Crystal	Space group	System	Theory	Result
HfZr<sub>2</sub>Se<sub>6</sub>	P-31m, No. 162	Zr-site Ti, sublattice concentration 1/6	PBE0	calculated largest E<sub>g</sub> near the Fermi energy 1.581 eV; calculated E<sub>gap</sub> (HOMO-LUMO) 1.581 eV
Pd<sub>3</sub>Te<sub>4</sub>	C2/m, No. 12	-	HSE06	electronic DOS in a window of about ±0.4 eV centered on the Fermi energy 0.395 states/eV per atom